Computed values

Li2MnFe2O5 [No. 1]
functional: HSE06 hybrid DFT
calculated band gap: 3.08 eV

DyInS3 [No. 155]
functional: r2SCAN+rVV10
remark: 4f levels left out
calculated band gap: 1.74 eV

Ta2Cr3Fe [No. 194]
functional: r2SCAN meta-GGA
calculated band gap: 0.00 eV

Cs2WI6 [No. 139]
functional: r2SCAN+rVV10
calculated band gap: 0.06 eV

Y2O2BrCl [No. 99]
functional: r2SCAN meta-GGA
calculated band gap: 5.29 eV

Be2NH [No. 166]
functional: HSE06 hybrid DFT
calculated band gap: 4.67 eV

Ca2(CN2)Te [No. 10]
functional: DD-RSH-CAM with spin-orbit coupling
calculated band gap: 2.67 eV

NaSmO2 [No. 66]
functional: HSE06 hybrid DFT
remark: 4f levels left out
calculated band gap: 5.41 eV